DFT results

Q: What does B3LYP-D4/C-PCM give for the second transition state in the aqueous cleavage of the Si-Si bond of SiH-Si under the dimer of a nine-atom cage cut from Si(100) and capped with H (a cluster model of silicon) by HF2⁻ (3 further explicit waters, etchant at 1 mol/L, associative path; at this point: Si-Si breaks and H transfer)?
A: The Si-Si distance (bond to the leaving group) is 3.125 Å and the magnitude of the imaginary frequency is 68 cm-1.

Q: What does r²SCAN+rVV10//rev-vdW-DF2 give for the sublimation Al2(C6H14NO)2(tBu)4(s) → Al2(C6H14NO)2(tBu)4(g) (C6H14NO has SMILES CC(C)(C)NCC[O-]) (P21/c molecular solid, 2 f.u. in each primitive cell, hypothetical packing borrowed from the analogous gallium compound) (remark: the same calculation in rev-vdW-DF2 missed its lab check on differences between like compounds)?
A: The static sublimation energy (no vibrations) is 170.0 kJ/mol and the sublimation enthalpy at 298 K (estimated as the static energy minus 2RT) is 165.0 kJ/mol.

Q: What does rev-vdW-DF2//r²SCAN+rVV10 give for the reaction HF(g) → HF(surface, split or whole) on hydroxylated β-Ga2O3(010) (5.8 terminal and 5.8 bridging OH/nm²) after adsorption of 2.9 HF/nm² (simulation cell with a 1.37 nm² cross-section parallel to the surface) (remark: not checked against measurements; the starting surface has a lower form)?
A: The mean reaction energy (from zero up to this coverage) is -1.17 eV and the mean reaction energy (from 1.5 per nm² up to this coverage) is -1.09 eV.

Q: What does RPBE give for Ag at the Σ3 (112)[1-10] symmetric tilt grain boundary in fcc Ir (one solute atom per 0.72 nm²) (remark: only its sign in r2SCAN was checked against measurements)?
A: The Rice-Wang change in the work of separation per solute atom (negative if embrittling) (solute left where the cleavage finds it) is -0.49 eV.

Task: estimate the r²SCAN+rVV10//rev-vdW-DF2 result for ligand release Al(CH3CH(CH2)CH3)(CH3O)* → Al(CH3O)* + CH3CH(CH2)CH3* on the Al-terminated D023 ZrAl3(110) slab (remark: the same calculation in rev-vdW-DF2 missed its lab check).
Answer: activation barrier from the adsorbed reactant 0.93 eV

Task: estimate the PBEsol on r²SCAN geometries result for the recoil ejection of Cl from the surface of initially bare cubic TaN(100), then modified (added Cl: 10.4 per nm²) (topmost Cl, bonded to 1 surface Ta atom, initial velocity along the outward normal, 0.77 nm² supercell, T = 0 K) (remark: not checked against measurements).
Answer: frozen-atom removal energy (to take neutral Cl far away with every atom frozen) 4.92 eV

Task: estimate the rev-vdW-DF2 result for SiCl4 adsorbed on Si-terminated MnP-type RhSi(011) (axes b < a < c) precovered with 7.6 Cl per nm² (1.58 nm² of surface per periodic cell) (remark: this method missed its lab check on clean surfaces).
Answer: adsorption energy (negative if bound) -0.33 eV and change in adsorption energy from the clean surface (positive if weaker) 0.10 eV

Q: What does r²SCAN+rVV10//rev-vdW-DF2 give for the reaction HCHO* → CH2* + O* on Al-terminated NiAl(100) (remark: not checked against measurements)?
A: The reaction energy (each species adsorbed separately) is -1.36 eV.

Task: estimate the DFT-LDA result for rock salt Zn0.67Mg0.33O with Ca on 16.7% of the cation sites (stress-free, one quasi-random Zn24Mg16Ca8O48 cell) (remark: not checked against measurements).
Answer: lattice constant a 4.289 Å

Q: What does r2SCAN meta-GGA give for O substituting for N at the Σ13 (510)[001] symmetric tilt grain boundary in rock-salt TiN (one solute atom per 0.91 nm²) (remark: not checked against measurements)?
A: The Rice-Wang change in the work of separation per solute atom (negative if embrittling) (solute left where the cleavage finds it) is 0.14 eV, the change in the work of separation per area (solute left where the cleavage finds it) is 0.02 J/m² and the free-surface segregation energy from a substitutional site in bulk TiN (negative if bound) (solute left where the cleavage finds it) is -0.31 eV.

Task: estimate the rev-vdW-DF2 result for atomic fluorine adsorbed on the Si–Ti-terminated (210) surface of TiSi (axes b < c < a, the most weakly bound atom of an adsorbed layer of 5.1 F atoms/nm² (5 per cell), with the others left on the surface, most stable site).
Answer: height of F above the clean surface's top atoms 1.36 Å, distance from F to the nearest Ti 1.80 Å, distance from F to the nearest other F of the layer 3.01 Å and Bader charge of F -0.60 e

Task: estimate the RPBE result for Nb diffusion along the Σ7 (321)[-111] symmetric tilt grain boundary in bcc Mo (remark: the same calculation in r2SCAN missed its lab check).
Answer: activation energy including any defect formation (along [-111]) 2.95 eV and activation energy including any defect formation (along [1-45]) 3.40 eV

Q: What does r²SCAN+rVV10 give for the etch step (*Si)3Si(OH) + H2O(g) + H2O(g) → (*Si)2Si(OH)2 + *SiH + H2O(g) (H2O breaking the Si-Si back bond, with a second H2O as the proton's relay) on Si(111) surface with each topmost Si atom capped by a single OH (computational cell spanning 1.15 nm² in the surface plane) (remark: not checked against measurements; a better way to the gas may need less)?
A: The desorption energy of the gaseous product is 0.81 eV.

Q: What does HSE06-D3(BJ)//r²SCAN+rVV10 give for the reaction AsH3(g) → AsH2* + H* (dissociative adsorption; AsH2 goes to the Ga atom and H to the As atom) at two bonded surface atoms (bare Ga and bare As) on clean (110) surface of GaAs strained in-plane by +1.5% (cell cross-section 1.39 nm² parallel to the surface) (remark: not checked against measurements)?
A: The adsorption energy before reaction (negative if bound) is -0.84 eV and the reaction energy (from the separated reactants to the product) is -0.95 eV.

Task: estimate the PBEsol on HSE06 geometries result for a N–Hf defect pair (N_O–Hf_Si) in α-quartz SiO2 (+1 charge state, S = 1, near-C1 symmetry).
Answer: net spin on all the Hf atoms -0.02 electrons, net spin on all the N atoms 1.74 electrons, net spin on all the O atoms 0.26 electrons and net spin on all the Si atoms 0.02 electrons

Task: estimate the r2SCAN meta-GGA result for brittle cleavage along a (001) sheet of In solutes occupying Si lattice sites in tetragonal MoSi2 [I4/mmm, tetragonal] (C11b structure, 2.44 In per nm² or 1 per 4 primitive cells of the plane, charge-neutral cell, cleaved between atomic planes 1.33 Å apart, Si-terminated on both sides) (remark: not checked against measurements).
Answer: change in the relaxed work of separation per In atom (its segregation energy from the crystal to the new surface, negative if it embrittles) -2.44 eV, relative change in the relaxed work of separation (from the pure crystal's) -19.3 % and relaxed work of separation (both faces together) 3.98 J/m²